Crystal, Space group, Case, Functional, Remark, Result
polar orthorhombic hafnium oxide, Pca21, interstitial Ta atom, HSE06, a lower state may be missing; this method missed its lab check on levels, zero phonon line (hole capture at charge +3) 3.14 eV; relaxation energy (hole capture at charge +3) 1.49 eV; mean phonon energy (hole capture at charge +3) 53 meV; classical barrier to nonradiative capture (hole capture at charge +3) 0.45 eV; emission peak if radiative (hole capture at charge +3) 1.65 eV; emission width at 300 K (hole capture at charge +3) 0.75 eV
HfZrO4, Cmmm, In on Zr's site, r2SCAN with HSE06 band edges + a polaron self-interaction correction, this method missed its lab check on levels, zero phonon line (electron capture at charge 0) 4.67 eV; relaxation energy (electron capture at charge 0) 1.27 eV; mean phonon energy (electron capture at charge 0) 48 meV; lower bound on the Huang Rhys factor (electron capture at charge 0) 26.3; classical barrier to nonradiative capture (electron capture at charge 0) 2.27 eV; emission width at 300 K (electron capture at charge 0) 0.68 eV
2H-MoSe2, P63/mmc, Ga on Mo's site, HSE06, not checked against measurements, zero phonon line (electron capture at charge 0) 0.89 eV; relaxation energy (electron capture at charge 0) 0.04 eV; emission peak if radiative (electron capture at charge 0) 0.85 eV; emission width at 300 K (electron capture at charge 0) 0.10 eV
calcium fluoride, Fm-3m, N at the F position, r2SCAN with HSE06 band edges, -, zero phonon line (hole capture at charge -1) 5.67 eV; relaxation energy (hole capture at charge -1) 1.49 eV; mean phonon energy (hole capture at charge -1) 44 meV; lower bound on the Huang Rhys factor (hole capture at charge -1) 34.1; classical barrier to nonradiative capture (hole capture at charge -1) 2.93 eV; emission width at 300 K (hole capture at charge -1) 0.73 eV
ordered Ge0.25Si0.75, P-4m2, "interstitial Mn atom, chemically ordered alloy", r2SCAN with HSE06 band edges, a lower state may be missing; a charge may not be stable; this method missed its lab check on levels, zero phonon line (electron capture at charge +2) 0.67 eV; relaxation energy (electron capture at charge +2) 0.04 eV; emission width at 300 K (electron capture at charge +2) 0.11 eV
4H-silicon carbide, -, interstitial Mo atom, r2SCAN with HSE06 band edges, a lower state may be missing, zero phonon line (hole capture at charge 0) 1.98 eV; relaxation energy (hole capture at charge 0) 0.38 eV; mean phonon energy (hole capture at charge 0) 79 meV; lower bound on the Huang Rhys factor (hole capture at charge 0) 4.9; classical barrier to nonradiative capture (hole capture at charge 0) 1.66 eV; emission width at 300 K (hole capture at charge 0) 0.43 eV
2H-tungsten disulfide, P63/mmc, In at the W position, r2SCAN+rVV10 with HSE06 band edges, this method missed its lab check on levels, zero phonon line (electron capture at charge 0) 1.13 eV; relaxation energy (electron capture at charge 0) 0.05 eV; emission width at 300 K (electron capture at charge 0) 0.12 eV
cubic yttrium oxide, -, "Al at the Y position, lattice site of multiplicity 8 and Wyckoff letter a, bonded to 6 O, bond lengths averaging 2.28 Å", r2SCAN with HSE06 band edges + a polaron self-interaction correction, -, zero phonon line (electron capture at charge +1) 4.58 eV; relaxation energy (electron capture at charge +1) 1.35 eV; mean phonon energy (electron capture at charge +1) 57 meV; lower bound on the Huang Rhys factor (electron capture at charge +1) 23.7; classical barrier to nonradiative capture (electron capture at charge +1) 1.92 eV; emission width at 300 K (electron capture at charge +1) 0.73 eV